[r2SCAN meta-GGA] La5NaS8 [I-4]: energy of formation = -2.4 eV/atom
[DFT (PBEsol)] AlCdCuSe₃ [#8]: energy of formation = -0.6 eV/atom
[DFT-LDA] ordered Mg₀.₇₅Cd₀.₂₅O [#166]: energy of formation = -2.8 eV/atom
[SevenNet-l3i5 (machine-learned potential)] Ag₃LaNi₂ [#191]: energy of formation = -0.1 eV/atom
[DFT (PBEsol)] CSi₆Sn [#156]: energy of formation = 0.4 eV/atom
[MACE-MPA-0 (machine-learned potential)] Ba₃NbSe₉SrTa [#156]: energy of formation = -1.3 eV/atom
[DFT (PBEsol)] CoMnCr4Se8 [F-43m] (remark: not the ground state): energy of formation = -0.4 eV/atom
[DFT (PBEsol)] InSbO3 [R3m]: energy of formation = -1.4 eV/atom
[HSE06 hybrid DFT] B₁₂CSi [#160]: energy of formation = 0.0 eV/atom
[SCAN] Ag₂Cl₃Cs [#71] (remark: doubtful: it includes the strain energy of another functional's geometry): energy of formation = -1.2 eV/atom
[PET-MAD-S 1.6 (machine-learned potential)] Sr2CN2F2 [P-3m1]: energy of formation = -2.4 eV/atom
[RPA@r²SCAN] O₆P₂Sr [#12]: energy of formation = -2.3 eV/atom; vs measured: O6P2Sr (phase not stated): formation enthalpy -2.831 eV/atom (derived from vapour pressure data, Knudsen effusion)
[DFT-LDA] C₂Si₃ [#8] (remark: doubtful: it includes the strain energy of another functional's geometry): energy of formation = 0.5 eV/atom
[DFT (PBEsol)] SrCaSi [P42/mmc]: energy of formation = -0.4 eV/atom
[r²SCAN+D3(BJ)] AgAu₂Mg₃Pd₆ [#12]: energy of formation = -0.5 eV/atom
[PET-OMat-S (machine-learned potential)] Al₅CuNi₄ [#123]: energy of formation = -0.6 eV/atom
[DFT (PBEsol)] As₆Mg₄SbV [#8]: energy of formation = -0.2 eV/atom
[r2SCAN meta-GGA] ordered SrGe₀.₅Si₀.₅N₂ [#82]: energy of formation = -1.0 eV/atom
[PET-OMAD-S (machine-learned potential)] Al₂Bi₂GaP [#156]: energy of formation = 0.0 eV/atom
[PET-OMat-S (machine-learned potential)] half-Heusler AuMgSn [#216]: energy of formation = -0.4 eV/atom
[HSE06 hybrid DFT] CsMg4P2As [P4/mmm]: energy of formation = -0.8 eV/atom
[DFT-LDA] Al₂CaZn [#166]: energy of formation = -0.2 eV/atom
[PET-MAD-S 1.6+D3(BJ) (machine-learned potential)] SbS2 [C2/m]: energy of formation = -0.3 eV/atom
[DFT-LDA] Al₂MgO₆Sn [#146] (remark: doubtful: it includes the strain energy of another functional's geometry): energy of formation = -2.9 eV/atom
[DFT-LDA] ordered Hg₀.₄Zn₀.₆S₀.₂Te₀.₈ [#160]: energy of formation = -0.3 eV/atom
[PBEsol+D3(BJ)] Mg₂O₈Sb₂Sr [#148]: energy of formation = -2.0 eV/atom
[TM] CN₂Nb₂Ti [#107]: energy of formation = -1.2 eV/atom
[PET-OMat-S (machine-learned potential)] CuTl2PS2 [I-4m2]: energy of formation = -0.1 eV/atom
[DFT (PBEsol)] Ba₃GeOS₄ [#160]: energy of formation = -1.8 eV/atom
[DFT (PBEsol)] Cl₆CuPdRb₂ [#225]: energy of formation = -1.2 eV/atom
[optB86b-vdW] Mg₂O₃Zn [#11] (remark: doubtful: it includes the strain energy of another functional's geometry): energy of formation = -2.5 eV/atom
[r²SCAN+rVV10] Pt₂SSe₅Zr [#156]: energy of formation = -0.8 eV/atom